{"compound": "monoclinic Ba6Si2O", "space_group": "P21/c", "method": "HSE06", "calculated electronic band gap [eV]": 0.3}
{"compound": "BaNiC2", "space_group": "P4/mmm", "method": "HSE06", "calculated electronic band gap [eV]": 0.0}
{"compound": "Rb6Cr2Se7", "space_group": "C2", "method": "r2SCAN+rVV10", "calculated electronic band gap [eV]": 0.7}
{"compound": "MgIn2SeS3", "space_group": "P41", "method": "an optimally tuned hybrid with spin-orbit coupling", "calculated electronic band gap [eV]": 2.1}